Simulation summary

Compound & Case & Method & Remark & Base-10 logarithm of the relative uptake rate on bare silicon versus Si₃N₄ at 400 °C & Base-10 logarithm of the relative uptake rate on bare silicon versus Si₃N₄ at 500 °C \\
\hline
bare Si(100), with buckled dimers (p(2×2)) versus amorphous Si3N4 with 4.3 NH2 and 4.3 NH per nm² & initial uptake of methylsilane with no inhibitor, partial pressure of the precursor: 10 Pa & transition-state theory on rev-vdW-DF2//r2SCAN+rVV10 (no better than guessing on published processes) & this method missed its lab check on sticking probabilities; first steps on ideal surfaces, not a film's selectivity; one patch of a glass that a learned potential made; the slab has a lower form; this approach missed its lab check on selectivity; uptake on bare Si may be too low & 10.4 & 8.9 \\